compound	symmetry	system	functional	remark	result
rhombohedral BaTiO3	-	interstitial iron atom (Fe(i))	HSE	a lower state may be missing; this method missed its lab check on levels	emission linewidth at room temperature for hole capture by the +2 charge state 0.73 eV
MgZn7Se8 (magnesium zinc selenide)	F-43m	tin substitutional on zinc (SnZn), chemically ordered alloy, 4b site, 4 Se neighbors, mean bond length 2.47 Å	DD-RSH-CAM	-	emission linewidth at room temperature for hole capture by the +1 charge state 0.40 eV
Al2SbAs	P-4m2	gold substitutional on aluminum (AuAl), ordered phase of the alloy	HSE	-	emission linewidth at room temperature for hole capture by the -1 charge state 0.20 eV